DFT results

| Formula | Space group | System | Method | Remark | Result |
|---|---|---|---|---|---|
| LiNb3O8 | P21/c | (001) surface, ending in O over O | r²SCAN | - | Δz of surface O (positive away from the slab center) 0.01 Å |
| low quartz (SiO₂) | - | point defect Naᵢ | DD-RSH-CAM | further charges may be stable | (1+/0) thermodynamic transition level above the valence band edge 9.74 eV; (1+/0) thermodynamic transition level below the conduction band edge 1.20 eV |
| Ba₂Cu₃P₄ | Ibam, no. 72 | (010) slab, terminated by Cu over Ba | r²SCAN | - | workfunction 3.16 eV |
| stumpflite (PtSb) | - | (10-10) slab, terminated by Sb over 2 Pt | r²SCAN | - | workfunction 4.61 eV |
| o-HfO₂ | Pca2₁, no. 29 | Zr(Hf)–Sc(Hf) pair | r²SCAN | the host may rearrange around Sc_Hf(+1) | association energy (energy cost of separating the pair) for Sc(Hf) (q = +1) + Zr(Hf) (q = 0) ⇌ (Sc(Hf)–Zr(Hf)) (q = +1) -0.04 eV |
| C₃H₁₂Li₂N₆O₇S | C2/c, no. 15 | (001) slab, terminated by a half layer of H over a half layer of H, HON, H, N, Li, H₂O, C₃O₃N₂S, H₂O, Li, N, H, HON and 2 H, from the bulk band edges | r2SCAN+rVV10 | - | ionization potential (IP) 6.34 eV |
| Ca₃MgTe₄ | P4/mmm, no. 123 | (001) slab, terminated by CaTe over CaTe and MgTe, from the bulk band edges | r2SCAN+rVV10 | - | E_vac − E_CBM 2.85 eV |
| hexagonal close-packed Os | - | (0001) slab, terminated by Os over Os | r²SCAN | - | Δz of surface Os (positive away from the slab center) -0.07 Å |
| ScMgAu₂Si₂ | P-6m2, no. 187 | (10-10) slab, terminated by Sc (out of ScMg) over 2 Si | r²SCAN | - | workfunction 2.88 eV |
| Zn5Se4S | R3m | (01-120) surface, ending in Zn5Se4S over Zn5Se4S, from the bulk band edges | r²SCAN | - | E_vac − E_CBM 4.04 eV |
| Cu₀.₂₅Ag₀.₇₅InSe₂ | I-42d, no. 122 | randomly mixed alloy | r2SCAN+rVV10 | - | alloy formation energy relative to the end members 3.7 meV atom⁻¹; interaction parameter of mixing Ω_mix 0.079 eV per shared site; ρ 5.75 g/cm³; deviation from Vegard's law, (V − V_Vegard)/V_Vegard -0.2 % |
| GaTi₄S₈ | F-43m, no. 216 | (110) slab, terminated by S (out of TiS) over a half layer of S, Ti (out of TiS), GaTi₂S₄, TiS, 2 S, TiS and GaTi₂S₄ | r²SCAN | - | workfunction 5.04 eV |
| B-Ta2O5 | C2/c | H on O's site, site 8f at 0.11 0.45 0.97, in the growth that favours it most | r2SCAN with HSE06 band edges | further charges may be stable | defect formation energy at the valence band maximum (q = +1) -2.58 eV; defect formation energy at the valence band maximum (q = 0) 1.56 eV |
| LaAsO4 | I41/a | Tb on La's site, in the growth that favours it most | r2SCAN with HSE06 band edges | further charges may be stable | defect formation energy at the valence band maximum (q = 0) 0.33 eV |
| Mg₂Cd₂Te₃Se | C2, no. 5 | point defect Va(Te), at (0, 0.26, 0), Wyckoff 2a | r2SCAN+rVV10 with HSE06 band edges | further charges may be stable | (2+/0) thermodynamic transition level above the valence band edge 1.11 eV; (2+/0) thermodynamic transition level below the conduction band edge 1.21 eV |
| Zn8TeSe7 | F-43m | (110) surface, ending in Zn4Se4 over Zn4TeSe3, from the bulk band edges | r²SCAN | - | ionization potential (IP) 5.75 eV |
| MoSeS | P-6m2, no. 187 | point defect F(S), optimal growth conditions for forming the defect | r2SCAN+rVV10 with HSE06 band edges | - | defect formation energy at the valence band maximum (q = +1) 1.09 eV; defect formation energy at the valence band maximum (q = 0) 1.42 eV; defect formation energy at the valence band maximum (q = -1) 2.63 eV |
| Cu₃MnS₄ | I-42m, no. 121 | (101) slab, terminated by a half layer of Cu over S, Cu, S and Mn | r²SCAN | - | Δz of surface Cu (positive away from the slab center) -1.30 Å |
| stannite Cu₂HgGeS₄ | - | point defect Hg(Cu) | HSE | - | (1+/0) thermodynamic transition level above the valence band edge 1.08 eV; (1+/0) thermodynamic transition level below the conduction band edge 0.00 eV |
| scheelite-type ScVO₄ | I4₁/a, no. 88 | point defect Va(O), optimal growth conditions for forming the defect | r2SCAN with HSE06 band edges | - | midgap formation energy 0.47 eV |
| Ti5RhSb2 | I4/mcm | (101) surface, ending in Ti over Sb | r²SCAN | - | surface energy γ 1.55 J/m^2 |
| ZrTi₃Cu₂ | P4mm, no. 99 | (101) slab, terminated by Cu over Cu and ZrTi | r²SCAN | - | workfunction 4.03 eV |
| CuAu-type InGaAs₂ | - | Va(In)–Sn(In) pair, ordered alloy | HSE | Sn_In–v_In can rearrange into a lower defect; at or just beyond a band edge in HSE06 | (1+/0) thermodynamic transition level above the valence band edge -0.08 eV; (1+/0) thermodynamic transition level below the conduction band edge 0.71 eV |
| Bi13O20 | I23 | (110) surface, ending in half a plane of Bi over 3 O | r²SCAN | - | calculated forbidden gap width at the crystal surface 0.63 eV |
| C3H3InO6 | P63 | Cl on O's site, site 6c at 0.02 0.58 0.76 | DD-RSH-CAM | further charges may be stable | (1+/1−) thermodynamic transition level above the valence band edge 5.90 eV; (1+/1−) thermodynamic transition level below the conduction band edge 4.04 eV |
| hexagonal Laves phase TaCr₂ | - | (10-10) slab, terminated by a half layer of Cr over 2 Cr and Ta₂Cr | r²SCAN | - | workfunction 4.12 eV |
| Sr₂Zn₄Ga₃Sn | P-4m2, no. 115 | (001) slab, terminated by a half layer of Zn over Sr and, on the other side, terminated by a half layer of Zn over GaSn | r²SCAN | - | average surface formation energy 1.04 J/m^2; mean tensile surface stress averaged over in-plane directions 0.2 N/m |
| Y2C3 | I-43d | (110) surface, ending in half a plane of C over C | r²SCAN | - | average surface formation energy 1.11 J/m^2; mean tensile surface stress averaged over in-plane directions -0.6 N/m |
| Sr₂ZnPdO₅ | Cmc2₁, no. 36 | point defect Va(Sr), at (0, 0.1, 0), Wyckoff 4a | HSE | - | (0/2−) thermodynamic transition level above the valence band edge 0.95 eV; (0/2−) thermodynamic transition level below the conduction band edge 0.97 eV |
| monoclinic Ba₂TiO₄ | - | point defect Baᵢ | r2SCAN with HSE06 band edges | further charges may be stable | spectral width of the emission at T = 300 K (h⁺ capture, initial q = +1) 0.65 eV |
| GeSe2 | Fdd2 | Se vacancy | DD-RSH-CAM | From another starting structure this defect rearranged the whole cell, so a lower form exists, its energies are upper limits, and its levels may be wrong | (2+/1+) thermodynamic transition level above the valence band edge 0.96 eV; (2+/1+) thermodynamic transition level below the conduction band edge 2.06 eV; (1+/0) thermodynamic transition level above the valence band edge 0.97 eV; (1+/0) thermodynamic transition level below the conduction band edge 2.04 eV; (0/1−) thermodynamic transition level above the valence band edge 2.17 eV; (0/1−) thermodynamic transition level below the conduction band edge 0.85 eV |
| CaGaO(BO₃) | Ccc2, no. 37 | point defect Si(Ga) | r2SCAN with HSE06 band edges | - | spectral width of the emission at T = 300 K (h⁺ capture, initial q = 0) 0.97 eV |